At the PBEsol level, the (100) niobium diarsenide surface (C2/m) (12.2 Å slab) shows a work function of 4.68 eV.

According to HSE06, a (10-10) film of Zr6CO2 (about 15 Å thick (on the ordered crystal's own axes), with N for the outermost O) has a work function of 3.05 eV.

According to r2SCAN, the (110) disilver trioxide surface (Fdd2) (8.1 Å slab) has a work function of 5.70 eV.

According to mBEEF, the (010) Al₃PtRhRu surface (Amm2) (6.2 Å slab) has a work function of 4.97 eV.

According to r2SCAN+SOC, the (001) Sn₂RhCa surface (Cmcm) (14.9 Å slab) has a work function of 4.11 eV.

At the r2SCAN level, the (11-20) Sn₂Pd₃Mg₂ surface (R3m) (9.0 Å slab) shows a work function of 4.22 eV.

According to LDA, the (110) surface of Y3Cu2 (Cmmm) (12.7 Å film) has a work function of 3.36 eV.

At the LDA level, the (001) Pt₅B₂ surface (C2/c) (11.4 Å slab) shows a work function of 5.77 eV.

According to HISS, the (100) Ni₂Pd₁₃ surface (P-1) (9.3 Å slab) has a work function of 4.69 eV.

According to r2SCAN+SOC, the (110) CuRu₂NbTa₂ surface (P4mm) (4.3 Å slab) has a work function of 4.43 eV.

According to HSE12s, the (010) PtRu₆Ta₅ surface (Immm) (10.2 Å slab) has a work function of 3.83 eV.

At the PBEsol level, the (11-20) corundum-type vanadium(III) oxide surface (R-3c) (4.8 Å slab) (remark: doubtful) shows a work function of 4.08 eV. When V2O3 (R-3c) is measured, the work function is 4.9 eV (average for clean surface).

According to MS-PBEl, the (101) Ti₆C₂N surface (P4₂/mnm) (8.7 Å slab) has a work function of 3.20 eV.

At the SCAN+rVV10 level, the (11-20) Ni₂PtSi₄ surface (R-3m) (5.5 Å slab) shows a work function of 5.07 eV.

At the rev-vdW-DF2 level, an iridium-for-niobium substitution in a sheet of Nb₂PdTe₆ (site fraction 1/6) (remark: doubtful) shows a work function of 4.66 eV.

At the PBEsol level, the (10-10) LaBaTe₂ surface (R-3m) (4.0 Å slab) shows a work function of 2.70 eV.

At the HSE06 level, the (010) NiZrB₄ surface (Cmmm) (9.1 Å slab) shows a work function of 4.39 eV.

At the HISS level, the (110) surface of CoPd4Al5 (P4/mmm) (8.5 Å film) (remark: doubtful) shows a work function of 4.84 eV.

At the r2SCAN level, the (100) niobium tetratelluride surface (P4/mcc) (13.0 Å slab) shows a work function of 4.87 eV.

According to r2SCAN+D3(BJ)-ATM+SOC, the (100) TaTi₄N₄ surface (I4/m) (13.3 Å slab) has a work function of 2.90 eV.

According to PBEsol, the (010) surface of MgPd6Zn5 (Cmmm) (12.3 Å film) has a work function of 4.49 eV.

According to EV93, the (001) ordered RhAs₀.₅Sb₀.₅ surface (P2₁/c) (11.5 Å slab) has a work function of 4.22 eV.

According to SG4, the (10-11) surface of BaCu4P2 (R-3m) (3.4 Å film) has a work function of 3.02 eV.

At the rMS-RPBEl level, the (110) ZnRhSc₂ surface (Fm-3m) (11.5 Å slab) shows a work function of 3.50 eV.

At the r2SCAN level, the (100) Pt₂CoW surface (I4/mmm) (5.7 Å slab) shows a work function of 5.20 eV.

At the mBEEF level, the (10-10) surface of Y3AuAl3Si2 (P-62m) (17.9 Å film) shows a work function of 2.92 eV.

According to PBEsol, the (111) In₂Sc₆N surface (Fm-3m) (5.1 Å slab) has a work function of 3.96 eV.

According to GAM, the (11-20) surface of TiGe2 (P6222) (10.6 Å film) has a work function of 3.81 eV.

At the r2SCAN level, the (001) ordered In₀.₅Al₀.₅P₀.₅Sb₀.₅ surface (P2₁/m) (9.7 Å slab) shows a work function of 4.38 eV.

At the HSE06 level, the (001) surface of NbCuTe2 (P21/m) (13.8 Å film) shows a work function of 4.29 eV.

At the r2SCAN level, a (100) film of Rh₃Cr (~8 Å thick, outermost Cr replaced by V) (remark: doubtful) shows a work function of 4.82 eV.

According to v2-sregTM, the (010) Sc₂SbBi surface (Pbcm) (10.8 Å slab) has a work function of 4.69 eV.